Task: estimate the PBEsol result for a F atom occupying an O lattice site (site 3 of 5) in SrBiVO5 (P-1, no. 2) (1 out of 20).
Answer: substitution energy 0.0 eV

Q: What does r2SCAN give for YCuSe2(11-20) surface (P3m1, no. 156) (t_film = 4.0 Å)?
A: The surface energy is 0.5 J/m2.

Task: estimate the PBEsol result for MgPb4Se5(100) surface (C2/m, no. 12) (t_film = 18.3 Å).
Answer: calculated band gap 0.8 eV

Task: estimate the HSE06 result for the (11-20) surface of CdGaSbSe (R3m) (6.5 Å film).
Answer: ionization energy 5.5 eV

Task: estimate the mBEEF result for La5Se4S (I4/mmm).
Answer: density of states within about 0.2 eV of the Fermi level 0.621 states/eV per atom

Q: What does HSE06 give for a Cs atom occupying a K lattice site (12-fold site) in K3CrO8 (I-42m, no. 121) (1 out of 6)?
A: The substitution energy is 0.3 eV.

Experimentally, undoped ZnO (adamantine, P63mc) has a band gap of 3.3 eV (300 K).
Q: What does PBEsol give for a Se atom occupying an O lattice site in B4 ZnO (1 out of 24)?
A: The calculated widest gap near the Fermi level is 0.629 eV and the calculated gap between filled and empty levels is 0.629 eV.

Q: What does HSE06 give for FrK2As (Fm-3m, no. 225)?
A: The mean electron mass is 0.12 m_e.